Calculated properties

Crystal & Functional & Activation energy (E_a) relative to the adsorbed reactant state [eV] \\
\hline
decomposition of surface-bound C2H5 to surface-bound C2H4 and hydrogen adatom on Ru(0001) & RPBE//rev-vdW-DF2 & 0.41 \\